DFT results

monoclinic Cr5S8Tl in #12 was studied in PBEsol (remark: not the ground state; doubtful: it relaxed to a cell whose proportions differ from the given one's by over 8%), where its largest spin moment on one atom equals 2.747 μB.
M-type GdO4Ta(010) in #15 (16.5 Å film) was studied in EV93, where its largest spin moment on one atom equals 6.757 μB.